We ran GFN1-xTB (tight binding) on ordered Si0.5Ge0.5 in P3m1, #156 and found that its lowest optical phonon at the zone centre (negative if imaginary) is 47.68 cm⁻¹.
We ran LDA on rock salt neodymium monotelluride and found that its density of states within about 0.2 eV of the Fermi level is 8.369 states/eV per atom, its mean Fermi velocity is 0.287 10⁵ m/s, its spin polarisation near the Fermi level is 98.41 % and its largest spin moment on one atom is 3.960 μB. When it is measured, the ordered moment is 1.1 μB (cubic, for Nd, 4.2 K).
We ran PBEsol on Ti3PdSi4 in Pm, #6 (+2% biaxial strain parallel to (001), zero out-of-plane strain) and found that its density of states within about 0.2 eV of the Fermi level is 0.703 states/eV per atom, its energy relative to the unstrained cell is 12.05 meV/atom and its mean in-plane stress, positive in tension is 6.597 GPa.
When Ba2LaNbO6 in Fm-3m, #225 is calculated with PW91, the calculated band gap is 3.08 eV.